Computed values

| Compound | Symmetry | Functional | Result |
|---|---|---|---|
| Br7Cs2InSn2 | #139 | r2SCAN+rVV10 | electric field gradient Vzz at Cs -3.13 ×10²¹ V/m²; Cs quadrupolar asymmetry parameter ηQ 0.00; absolute value of the nuclear quadrupole coupling constant of cesium 0.260 MHz; highest-frequency Cs NQR line 0.056 MHz; electric field gradient Vzz at In 0.046 ×10²¹ V/m²; In quadrupolar asymmetry parameter ηQ 0.00 |
| Ir3Mn | #12 | r2SCAN | absolute local spin moment on Mn including SOC 3.59 Bohr magnetons |
| Mg30MnO32Sn | #123 | r2SCAN+U | V/N 10 A^3/atom |
| BrCdCl2Cs | #123 | r2SCAN+rVV10 shifted to the HSE06 gap | long-wavelength refractive index 1.84; ε∞ 3.38; n(589 nm) 1.88; birefringence in the long-wavelength limit 0.039; birefringence Δn at 589 nm 0.049; Abbe's number 24 |
| K5BaNbP4 | Cc | r2SCAN+rVV10 | V/N 32 A^3/atom |
| Tl2PbCeSe4 | P2/m | r2SCAN+rVV10 | splitting of the top two valence bands 0.74 eV |
| Ir3TiZr2 | #71 | r2SCAN | interband ε2 at 0.5 eV 32; interband ε2 at 0.75 eV 39; interband ε2 at 1 eV 33; interband ε2 at 1.25 eV 27; interband ε2 at 1.5 eV 25; interband ε2 at 2 eV 22 |
| Br2Se2Ta | #2 | r2SCAN+rVV10 | V/N 26 A^3/atom |
| CuIn2NiRh4 | #123 | r2SCAN | bulk modulus K 189 GPa |
| Li4S8Tm3Y | #166 | r2SCAN | first-neighbor distance r(Tm–S) 2.69 Å; first-neighbor distance r(Li–S) 2.70 Å; first-neighbor distance r(Y–S) 2.72 Å |
| Ag4Bi3InSr2 | #115 | r2SCAN+rVV10 | absolute value of the nuclear quadrupole coupling constant of indium 224 MHz; highest-frequency In NQR line 37.3 MHz |
| Nb4Ge2CN | P-3m1 | r2SCAN | spectral extent of optical hyperbolicity 0.00 eV; interband ε2 averaged over 800–2500 nm 36 |
| InO4RhZn | #74 | r2SCAN | average electron effective mass 0.53 m0 |
| AuRuTa2 | #139 | r2SCAN | R(450 nm) 56 %; R(550 nm) 63 %; R(633 nm) 62 %; R(650 nm) 62 % |
| Co4Ge6Y | #121 | r2SCAN | C11 268 GPa; C12 67.0 GPa; C13 84.0 GPa; C33 291 GPa; C44 81.8 GPa; C66 24.0 GPa |
| Mg2Ir3PdSi4 | P-4m2 | r2SCAN | occupation n_4d per Pd atom 9.2; barycentre of the filled part of the Pd 4d band referenced to the Fermi energy -4.78 eV; occupation n_5d per Ir atom 8.2; barycentre of the filled part of the Ir 5d band referenced to the Fermi energy -3.85 eV; occupation n_3p per Si atom 2.9; barycentre of the filled part of the Si 3p band referenced to the Fermi energy -4.79 eV |